{"compound": "MAX-phase V2GaC", "system": "neutral vacancy on the Ga sublattice, Ga-rich growth conditions", "method": "DFT-r2SCAN", "defect formation enthalpy ΔHf [eV]": 2.3}